First-principles data

- Si (silicon), substitutional silver (Ag_Si), charge 0, spin 1/2, about Cs symmetry, nucleus: Si with 3 Si at 2.32 to 2.35 Å and 1 Ag at 2.48 Å, 3.97 Å from the atom with the most spin: PBEsol on HSE06 geometries (remark: not the lowest state that a search found; not HSE06's ground state; may be spin-contaminated; sensitive to the k-mesh) site spin magnetisation (Voronoi-cell integration) -0.164 electrons